DFT results

tetragonal Al₃NiRh₂ in P4/mmm, tetragonal, (1 1 0) face, thickness t = 4.2 Å / HSE / calculated E_gap 0.0 eV
cubic LuRa₂SbO₆ in Fm-3m, cubic, neutral native lutetium interstitial, supercell of 30 atoms / GGA-PBEsol (remark: doubtful) / net μ_spin per cell 0.919 Bohr magnetons
HfTa4Ti3Si4 in Amm2 / MACE-MPA-0 (machine-learned potential) / B_0 180 GPa
monoclinic TiSrF₅ in C2/c, monoclinic, neutral missing titanium atom, supercell of 28 atoms / r²SCAN / calculated largest energy gap near the Fermi level 2.717 eV / calculated E_gap (HOMO-LUMO) 2.717 eV
orthorhombic Mo₃CrC₂ in Fmm2, orthorhombic / LAK (remark: doubtful: it includes the strain energy of another functional's geometry) / mixing energy relative to Cr₂C and Mo₂C in the I4/mcm structure 49.01 meV atom⁻¹
Fe2Zr2CSi2 in C2/m, (100) surface, 11.9 Å film / r²SCAN (remark: doubtful) / net spin moment 0.2 μ_B/atom
FeAgO₂, slab model of the (001) surface, approximately 10 Å thick, indexed in the ordered unit cell, with Na on the outermost Ag sites / GGA-PBEsol / net spin moment 0.5 μ_B/atom
hexagonal Sc₂CS in P6₃/mmc, hexagonal, sulfur-site arsenic, 1 of 8 replaced / MS-B86bl (remark: doubtful: it includes the strain energy of another functional's geometry) / substitutional energy 2.6 eV
orthorhombic Cu₂Au₃ in Fmmm, orthorhombic / vdW-DF3-opt2 / density of states N(E) averaged over approximately E_F ± 0.4 eV 0.290 states/eV per atom
orthorhombic Nb₂B₃ in Cmcm, orthorhombic, (0 0 1) face, thickness t = 9.3 Å / r2SCAN+SOC / electron work function 4.1 eV
tetragonal AlWTi₂ in P4/mmm, tetragonal, (1 1 0) face, thickness t = 6.8 Å / optB88-vdW / density of states N(E) averaged over approximately E_F ± 0.2 eV 1.255 states/eV per atom
rhombohedral Ga₂PtBa in R-3m, rhombohedral, (11-20) face, thickness t = 8.6 Å / r2SCAN+SOC / electron work function 3.2 eV
rhombohedral Ni₂Ti₂GeSi in R3m, rhombohedral / DD-r2SCANH / calculated largest energy gap near the Fermi level 0.962 eV / calculated E_gap (HOMO-LUMO) 0.962 eV
monoclinic Mo₂W₃Ta₂ in C2/m, monoclinic / optB88-vdW / density of states N(E) averaged over approximately E_F ± 0.4 eV 0.556 states/eV per atom
orthorhombic Hg₃Cd₂S₃Se₂ in Imm2, orthorhombic, (0 1 0) face, thickness t = 8.5 Å / r²SCAN / conduction band minimum below the vacuum level 4.6 eV
Ti6PdAu in Pm-3 / HSE / density of states N(E) averaged over approximately E_F ± 0.4 eV 0.804 states/eV per atom
monoclinic W₈LaC₉ in Cc, monoclinic, pair arrangement: intermediate / PET-MAD-S 1.6 (machine-learned potential) / E_int of the pair (< 0 for attraction) 0.302 eV
monoclinic ordered Ta₃.₅Nb₀.₅N₃ in C2/m, monoclinic / HSE / calculated E_gap 0.0 eV
Hf3Zr3S2Se10 in Cm / vdW-DF-cx (remark: doubtful: it includes the strain energy of another functional's geometry) / formation enthalpy -1.5 eV/atom
hexagonal CuNi₂Ru in P-6m2, hexagonal / r²SCAN / density of states N(E) averaged over approximately E_F ± 0.2 eV 0.946 states/eV per atom / Fermi velocity averaged over the Fermi surface 3.572 10⁵ m/s
triclinic Al₂Fe₃Si₃ in P-1, triclinic, aluminum-site zirconium (13-fold site), 1 of 8 replaced / r²SCAN (remark: doubtful) / net μ_spin per cell 1 Bohr magnetons / maximum site-projected spin moment 1.044 Bohr magnetons
monoclinic ordered Hf₀.₈Zr₀.₂S₂ in C2/m, monoclinic, nanosheet, 1-layer-thick film / HSE06+D3 / ionization energy 7.0 eV
Ga3Al2As5 in I-4m2, (100) surface, 4.0 Å film / GGA-PBEsol / conduction band minimum below the vacuum level 3.8 eV
BPSe4 in P222, As substituting for Se (site 1 of 2), 1 in 32 / TM / net μ_spin per cell 1 Bohr magnetons / maximum site-projected spin moment 0.132 Bohr magnetons